First-principles data

TlNa$_2$SbSe$_4$ (I$\bar{4}$2m, tetragonal), on the lattice of Na2TlPSe4
functional: r2SCAN-L
computed E$_g$^dir: 1.715 eV

TiSi2C3 (I-4m2), +0.75% uniaxial strain along [001]
functional: r2SCAN meta-GGA
computed E$_g$^dir: 1.113 eV

RhNaRb$_2$I$_4$Br$_2$ (C2/m, monoclinic), at 2 GPa
functional: HSE06 hybrid DFT
computed E$_g$^dir: 2.230 eV

C5P4 (R3c), at 1.5 GPa
functional: HSE06+D3(BJ)
computed E$_g$^dir: 2.974 eV